Simulation summary

When a surface Mo atom (bonded to 10 Mo, and to Hf of the adsorbate; 0.1 Å below the adsorbate-free surface's top heavy atom) beside intact adsorbed Hf(OMe)4 on clean Mo(110) surface (at a coverage of 0.89/nm²) is calculated with RPBE ΔSCF on r²SCAN+rVV10 geometries (remark: its lab check passed, but had no case like this), the Mo 3d5/2 core-electron binding energy (CEBE) from E_F on a scale anchored to one measured line is 227.41 eV and the ΔE_B(Mo 3d5/2) relative to the substrate line is -0.49 eV.